{"formula": "SbVO₄", "sg": "I4₁/amd, No. 141", "xc": "rSCAN", "remark": "doubtful: it includes the strain energy of another functional's geometry", "formation enthalpy [eV per atom]": -2.02}
{"formula": "Rb2PdP2", "sg": "Cmcm", "xc": "optB88-vdW", "remark": "doubtful: it includes the strain energy of another functional's geometry", "formation enthalpy [eV per atom]": -0.58}
{"formula": "TaTi5C3", "sg": "P31m", "xc": "PET-OMAD-S (machine-learned potential)", "formation enthalpy [eV per atom]": -0.71}
{"formula": "ordered YTiSi₀.₂₅Ge₀.₇₅", "sg": "I4mm, No. 107", "xc": "r²SCAN", "formation enthalpy [eV per atom]": -0.78}
{"formula": "EuCu2Sn2", "sg": "C2/m", "xc": "HSE06", "formation enthalpy [eV per atom]": -0.40}
{"formula": "Na2HgBr3Cl", "sg": "Amm2", "xc": "PET-OMAD-S+D3(BJ) (machine-learned potential)", "formation enthalpy [eV per atom]": -1.32}
{"formula": "Zn₂CdO₃", "sg": "Immm, No. 71", "xc": "MACE-MPA-0 (machine-learned potential)", "formation enthalpy [eV per atom]": -1.30}
{"formula": "Pb3Si2C3", "sg": "Fmm2", "xc": "PBEsol", "formation enthalpy [eV per atom]": 0.79}
{"formula": "Ag₆N₂O₆SeS", "sg": "R3, No. 146", "xc": "r2SCAN+rVV10", "formation enthalpy [eV per atom]": -0.30}
{"formula": "Sc2CrN3", "sg": "I4/mmm", "xc": "HSE06", "remark": "not the ground state", "formation enthalpy [eV per atom]": -1.61}
{"formula": "SrAgZn", "sg": "Imm2", "xc": "r²SCAN", "formation enthalpy [eV per atom]": -0.27}
{"formula": "AlIn₃Ga₂As₂P₄", "sg": "C2, No. 5", "xc": "r²SCAN", "formation enthalpy [eV per atom]": -0.45}